Simulation summary

rhombohedral SnSiGe2 (#160), under biaxial strain of +2% in the (0001) plane by SevenNet-l3i5 (machine-learned potential) -> atomic volume 25.8 Å³/atom